Calculated properties

## monoclinic ClO₅YZr₂ in #14
r2SCAN+rVV10 results
compression modulus: 90 GPa

## trigonal Be₂Co₃Si in #164, (112̄0)-oriented surface, treated as non-magnetic
r²SCAN results
E_surf: 2.95 J/m2

## Ge3SiO8 in Cmmm
evGW0 from r2SCAN results
evGW0 direct band gap: 5.57 eV

## rhombohedral Hf₃InS₆ in #148
r2SCAN+rVV10 results
remark: with spin-orbit coupling
energy above the lowest-energy combination of other phases: 52 meV/atom

## orthorhombic GaO₂Tl in #46
HSE results
calculated direct band gap: 3.39 eV
calculated band-gap energy (incl. SOC): 3.06 eV

## tetragonal Co₂SiZn in #123
r²SCAN results
modulus of rigidity: 107 GPa
elastic modulus (E): 273 GPa

## monoclinic N₂TiZn in #6, (001)-oriented surface
r2SCAN+rVV10 results
remark: may be polar
E_surf: 1.95 J/m2

## rhombohedral BrClTi in #160
r2SCAN+rVV10 results
ΔH_f: -1.60 eV per atom

## hexagonal Mo₃N₆W in #193
r²SCAN results
modulus of rigidity: 199 GPa
elastic modulus (E): 479 GPa

## monoclinic AlLa₂O₆Rh in #14
TASK results
calculated E_g^dir − E_g (TASK): 0.00 eV

## Cd3TeI4 in I-4m2
r2SCAN+rVV10 results
crystal density: 5.11 g/cm^3
energy above the lowest-energy combination of other phases: 30 meV/atom
cohesive energy E_c: 2.17 eV per atom

## orthorhombic CaGa₄Pt in #63
r²SCAN results
cell volume per atom: 18.5 A^3/atom